- a single Os adatom on W(100): GGA-PBEsol (remark: the same calculation in r2SCAN+rVV10 missed its lab check on metal adatoms) adatom binding energy relative to the free atom (negative = bound) -9.305 eV
- a single Co adatom on Cu(111) with Pd in a quarter of its top layer: GGA-PBEsol (remark: the same calculation in r2SCAN+rVV10 missed its lab check on metal adatoms; the added element's arrangement is assumed) adatom binding energy relative to the free atom (negative = bound) -3.305 eV
- one oxygen atom adsorbed on a 1T-phase HfS₂ monolayer: r2SCAN+rVV10 (remark: not checked against measurements; the adatom is metastable, as it's lower once it enters or rearranges the surface) adatom binding energy relative to the free atom (negative = bound) -3.718 eV
- one adsorbed Mg atom on an Au(111) substrate: GGA-PBEsol (remark: the same calculation in r2SCAN+rVV10 missed its lab check on metal adatoms) adatom binding energy relative to the free atom (negative = bound) -2.194 eV
- one adsorbed Ag atom on an Nb(100) substrate: GGA-PBEsol (remark: the same calculation in r2SCAN+rVV10 missed its lab check on metal adatoms) adatom binding energy relative to the free atom (negative = bound) -3.232 eV
- single Ga adatom on clean tetragonal W₂N(001) (β-Mo₂N structure): RPBE (remark: the same calculation in r2SCAN+rVV10 missed its lab check on metal adatoms; the surface is metastable, as it has a lower form) adatom binding energy relative to the free atom (negative = bound) -3.090 eV
- a single Sb adatom on monolayer MoTe2: GGA-PBEsol (remark: not checked against measurements) adatom binding energy relative to the free atom (negative = bound) -0.617 eV
- Mn/Al(111) (single adatom, 1.5% biaxial compression): RPBE (remark: the same calculation in r2SCAN+rVV10 missed its lab check on metal adatoms) adatom binding energy relative to the free atom (negative = bound) -1.857 eV
- isolated Ag atom adsorbed on 1L-WSe₂ at +3% biaxial strain: r2SCAN+rVV10 (remark: this method missed its lab check on metal adatoms) adatom binding energy relative to the free atom (negative = bound) -0.734 eV
- one adsorbed Mg atom on an Zr(0001) substrate: GGA-PBEsol (remark: the same calculation in r2SCAN+rVV10 missed its lab check on metal adatoms) adatom binding energy relative to the free atom (negative = bound) -1.983 eV
- a single Mg adatom on diamond(111), with one H on each top C atom: GGA-PBEsol (remark: the same calculation in r2SCAN+rVV10 missed its lab check on metal adatoms) adatom binding energy relative to the free atom (negative = bound) -0.077 eV
- one adsorbed P atom on an Ni(100) substrate: RPBE (remark: not checked against measurements) adatom binding energy relative to the free atom (negative = bound) -5.282 eV